reaction Ru(cyclo[C(CH2CH2)CHCHCHCH])(EtCp)* → Ru(EtCp)* + cyclo[C(CH2CH2)CHCHCHCH]* on Al/Ru-terminated RuAl(110)
functional: optB88-vdW//rev-vdW-DF2
remark: this method puts whole depositions too far uphill; an adsorbate's ring lies on the surface, and has nearly left its metal
reaction energy (each species adsorbed separately): -0.63 eV

Al(111) clean surface, reaction Ta(NMe2)5 → Ta(NMe2)4* + NMe2* (dissociative adsorption), 1.10 nm² supercell
functional: rev-vdW-DF2//r2SCAN+rVV10
remark: not checked against measurements; a structure isn't fully relaxed
reaction energy (from the separated reactants to the product): -0.29 eV

amorphous Sc2O3, reaction Sc-O + HF → Sc-F + H-O of one molecule with one Sc-O bond, at one 2.04 Å bond picked as typical, with the attacked Sc bonded to 5 O, and the leaving O to 4 Sc at angles of 88°, 89° and 134° to the bond
functional: r2SCAN+rVV10
remark: this method missed its lab check on reaction energies; a learned potential made the glass; other bonds change too; the search is unsure in glasses with a metal; the molecule falls apart with no barrier; the attacked bond doesn't fully break
reaction energy (from the free gas and the empty glass, negative if favourable): -0.82 eV

reaction Al(C2H5)2(acac)* → Al(C2H5)2* + acac* on Al/Cu-terminated η2-CuAl(001) (axes b < c < a), acac: acetylacetonate
functional: rev-vdW-DF2
remark: this method puts whole depositions too far uphill
reaction energy (each species adsorbed separately): 0.85 eV

SiH3Cl(ads) → SiH2Cl(ads) + H(ads) on MoSi2(112) (tetragonal, Si termination, Br precoverage 6.5 nm⁻²), supercell area of 1.24 nm²
functional: rev-vdW-DF2
remark: not checked against measurements; the surface itself rearranges; the layer rearranges into a higher form than its reference, and a lower one may exist; the layer has a lower arrangement that the search missed
reaction energy (each species adsorbed separately): 0.09 eV

elementary step (CH3)3CNH2* → (CH3)3CNH* + H* at the Hf/N-terminated (100) surface of HfN
functional: RPBE//rev-vdW-DF2
remark: not checked against measurements
reaction energy (each species adsorbed separately): -0.60 eV

Ta(CH3O)4(NH)(ads) → Ta(CH3O)4N(ads) + H(ads) on ε-TaN(10-11) (N termination)
functional: optB88-vdW//rev-vdW-DF2
remark: this method puts whole depositions too far uphill
reaction energy (each species adsorbed separately): -0.88 eV

α-cristobalite SiO2(101) with 4.9 single silanols per nm², reaction O-Al(NMe2)2* + NH3 → O-Al(NH2)(NMe2)* + HNMe2 (co-reactant's ligand exchange; following O-H* + Al(NMe2)3 → O-Al(NMe2)2* + HNMe2; the grafted Al is bonded to one O and one OH of the surface), 1.63 nm² cell
functional: RPBE//r2SCAN+rVV10
remark: not checked against measurements
reaction energy (from the separated reactants to the separated products): 0.37 eV
reaction energy (from the separated reactants to the separated products, at the best site found): -0.28 eV
reaction energy (from the separated reactants to the adsorbed products, before desorption): -0.86 eV
desorption energy of the gaseous product: 1.22 eV

loss of one F atom from adsorbed SiHF2 to the surface, forming SiHF* and F*, on Si-terminated Mo5Si3(110)
functional: r2SCAN+rVV10//rev-vdW-DF2
remark: not checked against measurements
reaction energy (each species adsorbed separately): 0.74 eV

Si0.5Ge0.5(100) (2×1) reconstruction with one Cl on each atom of the dimers, etch step (*GeCl)(*Si)2SiCl + H(g) → (*Si)2SiHCl + *GeCl• (H• breaking the Si-Ge dimer bond, from the Si side), initial Si coordination: Cl at 2.05, Si at 2.35, Si at 2.36, Ge at 2.47 Å, lateral cell area 1.22 nm²
functional: rev-vdW-DF2//r2SCAN+rVV10
remark: not checked against measurements; one random arrangement of the alloy
reaction energy (from the separated reactants to the product): -1.63 eV

Ti(CH3)* ⟶ Ti* + CH3* dissociation on the mixed Si/Ti-terminated (0001) facet of Ti5Si3
functional: rev-vdW-DF2
remark: this method puts whole depositions too far uphill; the program warned about an electronic state
reaction energy (each species adsorbed separately): -0.56 eV

the reaction Al(C2H5)(CH3)* → Al(C2H5)* + CH3* on Al-terminated D023-ZrAl3(110)
functional: optB88-vdW//rev-vdW-DF2
remark: this method puts whole depositions too far uphill
reaction energy (each species adsorbed separately): -0.15 eV

hydroxylated wurtzite ZnO(10-10), with 3.0 terminal OH, 3.0 bridging OH and 3.0 H2O per nm², reaction O-H* + MoO2Cl2 → O-MoO2Cl* + HCl (first ligand exchange), 1.34 nm² cell
functional: r2SCAN+rVV10
remark: not checked against measurements; other bonds change too
reaction energy (from the separated reactants to the separated products): -0.51 eV
reaction energy (from the separated reactants to the adsorbed products, before desorption): -0.78 eV
desorption energy of the gaseous product: 0.27 eV

(01-12) facet of InF3, ligand transfer F* + HCOOH → HCOO* + HF, which hands HCOO to a top In atom (originally bonded to 6 F), 1.17 nm² supercell
functional: ωB97M-V//r2SCAN+rVV10
remark: not checked against measurements; the product has a lower form
reaction energy (from the separated reactants to the separated products): 0.06 eV
desorption energy of the gaseous product: 0.41 eV

Al(CH3)3(ads) → Al(CH3)2(ads) + CH3(ads) on Al/Cu-terminated θ CuAl2(101)
functional: optB88-vdW//rev-vdW-DF2
remark: this method puts whole depositions too far uphill
reaction energy (each species adsorbed separately): -0.32 eV

reaction Rh(EtCp)* + O* → Rh* + cyclo[C(CH2CH3)CH(O)CHCHCH]* on Rh(100)
functional: optB88-vdW//rev-vdW-DF2
remark: this method puts whole depositions too far uphill
reaction energy (each species adsorbed separately): 0.50 eV